Formula & Symmetry & Case & Method & Remark & Work function [eV] \\
\hline
Y2CuGa & P4/mmm & (110) surface, 4.9 Å film & HSE06 & - & 3.3 \\
MgRh3In2 & Cmmm & (010) surface, 13.4 Å film & PBEsol & - & 4.5 \\
Cu$_5$Ag(010) & Cmmm & 16.4 Å thick film & HISS & - & 4.3 \\
Al$_2$LaC$_2$(10-11) & P-3m1 & 8.2 Å thick film & vdW-DF3-opt1 & doubtful & 2.7 \\